Computed values

MoWSn2Se8 [#156] | r2SCAN+rVV10 | reflectance at 589 nm 39.43 % | refractive index at 589 nm 3.955 | extinction coefficient at 589 nm 1.252 | refractive index at 193 nm 1.761 | extinction coefficient at 193 nm 2.494
Pb2HfBaO6 [#216] | HSE06+BSE | reflectance at 589 nm 17.33 % | refractive index at 589 nm 2.426
FeMo2B2 [#127], (110) biaxial strain, ε = +0.8% | PBEsol | reflectance at 589 nm 58.26 % | refractive index at 589 nm 3.709 | extinction coefficient at 589 nm 3.656 | refractive index at 193 nm 1.724 | extinction coefficient at 193 nm 2.728
ε-W2C, (11-20) biaxial strain, ε = -2% | PBEsol | reflectance at 589 nm 48.28 % | refractive index at 589 nm 3.341 | extinction coefficient at 589 nm 2.645 | refractive index at 193 nm 2.140 | extinction coefficient at 193 nm 2.129
YAlCO [P63mc] | HSE06+BSE | reflectance at 589 nm 25.11 % | refractive index at 589 nm 3.009
Tl2PtF6 [#164], [1-100] axis strained uniaxially by -1.5% | r2SCAN | reflectance at 589 nm 12.48 % | refractive index at 589 nm 2.092 | extinction coefficient at 589 nm 0.000 | refractive index at 193 nm 2.350 | extinction coefficient at 193 nm 0.933
YCaSe2 [#166] | WC | reflectance at 589 nm 8.135 % | refractive index at 589 nm 1.590 | extinction coefficient at 589 nm 0.464 | refractive index at 193 nm 2.012 | extinction coefficient at 193 nm 2.088
Al4ZrHf [#216] | PBEsol | reflectance at 589 nm 59.31 % | refractive index at 589 nm 3.964 | extinction coefficient at 589 nm 3.785 | refractive index at 193 nm 1.308 | extinction coefficient at 193 nm 2.671
hexagonal WSi2 [P6222], +2% uniaxial strain along [0001] | r2SCAN | reflectance at 589 nm 56.28 % | refractive index at 589 nm 6.108 | extinction coefficient at 589 nm 2.315 | refractive index at 193 nm 2.508 | extinction coefficient at 193 nm 3.431 [experimental value: unstrained WSi2 (C11b, I4/mmm): refractive index = 3.793 (single crystal, at 400 nm, in the basal plane, reflectivity and ellipsometry)]
Pb4SSe2Te [#22] | PBEsol | reflectance at 589 nm 62.21 % | refractive index at 589 nm 5.994 | refractive index at 193 nm 1.357 | extinction coefficient at 193 nm 1.428
InYb3C [#221] | r2SCAN+rVV10 | reflectance at 589 nm 62.42 % | refractive index at 589 nm 1.113 | extinction coefficient at 589 nm 2.717 | refractive index at 193 nm 0.910 | extinction coefficient at 193 nm 1.410
Fe3MnN4 [#215] | PBEsol | reflectance at 589 nm 64.73 % | refractive index at 193 nm 1.276
Hf2N [I41/amd] | PBEsol | reflectance at 589 nm 51.44 % | refractive index at 589 nm 2.956 | extinction coefficient at 589 nm 2.950 | refractive index at 193 nm 2.351 | extinction coefficient at 193 nm 1.773
Mn2ScB6 [#71], at the lattice parameters of YMn2B6 | PBEsol | reflectance at 589 nm 51.40 % | refractive index at 589 nm 2.754 | extinction coefficient at 589 nm 2.928 | refractive index at 193 nm 1.625 | extinction coefficient at 193 nm 2.121
SrCoHgGa2 [P4/mmm] | r2SCAN | reflectance at 589 nm 54.42 % | extinction coefficient at 589 nm 3.064 | refractive index at 193 nm 1.006 | extinction coefficient at 193 nm 1.814
B11 AuTi [#129], (110) biaxial strain, ε = +3% | WC | reflectance at 589 nm 57.30 % | refractive index at 589 nm 3.087 | extinction coefficient at 589 nm 3.495 | refractive index at 193 nm 1.268 | extinction coefficient at 193 nm 2.355
PtRh2Mg6 [#164] | r2SCAN | reflectance at 589 nm 55.31 % | refractive index at 589 nm 2.211 | extinction coefficient at 589 nm 3.079 | extinction coefficient at 193 nm 1.626
NiRhPrGeSb [#129], at the lattice parameters of PrRhNiSnSb | PBEsol | reflectance at 589 nm 50.29 % | refractive index at 589 nm 2.720 | extinction coefficient at 589 nm 2.837 | refractive index at 193 nm 1.733 | extinction coefficient at 193 nm 2.215
BaIrPb [P4/nmm], at 2 GPa | r2SCAN | reflectance at 589 nm 51.60 % | refractive index at 589 nm 2.793 | extinction coefficient at 589 nm 2.949 | refractive index at 193 nm 1.580 | extinction coefficient at 193 nm 2.168
Y4LuP5 [I4/m], +3% biaxial strain in the (001) plane, other dimensions held | r2SCAN | reflectance at 589 nm 36.76 % | refractive index at 589 nm 3.424 | extinction coefficient at 589 nm 1.444 | refractive index at 193 nm 1.806 | extinction coefficient at 193 nm 2.179
Zn5Au [#65] | PBEsol | reflectance at 589 nm 85.05 % | refractive index at 589 nm 1.294 | extinction coefficient at 589 nm 5.418 | extinction coefficient at 193 nm 1.852
Pt3Pd3W2 [#21] | PBEsol | reflectance at 589 nm 57.96 % | refractive index at 589 nm 4.959 | extinction coefficient at 589 nm 3.417 | refractive index at 193 nm 1.075 | extinction coefficient at 193 nm 2.054 | lowest optical phonon at the zone centre (negative if imaginary) 73.05 cm⁻¹
RhCuTi4 [#123] | PBEsol | reflectance at 589 nm 64.52 % | refractive index at 589 nm 3.430 | extinction coefficient at 589 nm 4.364 | refractive index at 193 nm 0.968 | extinction coefficient at 193 nm 2.432
Sn2SeS3 [#26], at the lattice parameters of Pb2SeS3 | r2SCAN | reflectance at 589 nm 42.05 % | refractive index at 589 nm 4.073 | extinction coefficient at 589 nm 1.542 | refractive index at 193 nm 1.254 | extinction coefficient at 193 nm 1.930